DFT results

gaseous Hf(OiPr)3, name: triisopropoxohafnium by r2SCAN-D4//ωB97X-D3(BJ) (remark: not checked against measurements) → vertical ionization energy 6.12 eV, adiabatic ionization energy 5.70 eV, vertical electron affinity 0.19 eV, adiabatic electron affinity 0.23 eV, anion vertical detachment energy 0.30 eV
amorphous In-Zn mixed oxide with a molar In-to-Zn ratio of 1:5, interstitial H (charge 0; as H on metal; nearest metals Zn at 1.7 Å, Zn at 1.7 Å, Zn at 2.6 Å, Zn at 2.8 Å and Zn at 2.9 Å) by LAK on r2SCAN geometries (remark: not checked against measurements; a learned potential made the glass; this form is never the stable one in HSE06) → standard deviation of the whole ESR pattern from In, Ga and H hyperfine splittings 12.7 mT, standard deviation of the whole ESR pattern from In, Ga and H hyperfine splittings (without the nucleus that adds most) 4.3 mT, participation ratio of the spin (as a share of a cell of about 150 atoms) 0.063
gas-phase dissociation SiMe2(OMe)2 → SiMe2(OMe) + OCH3 by B2GP-PLYP-D3(BJ)//ωB97X-D3(BJ) (remark: not checked against measurements) → bond dissociation energy at 0 K 5.18 eV
the gas-phase dissociative ionization e⁻ + SnClBr3 → SnClBr2⁺ + Br + 2 e⁻ by CCSD(T)//ωB97X-D3(BJ) (remark: not checked against measurements) → thermochemical threshold energy at 0 K 11.34 eV